Calculations on Cl$_6$IrKMg [P312] (at the lattice parameters of RbMgIrCl$_6$) with PBEsol yield an average nearest-neighbour interatomic distance of 2.462 angstrom and a K-site bond length averaged over the 6 nearest neighbours of 3.242 angstrom.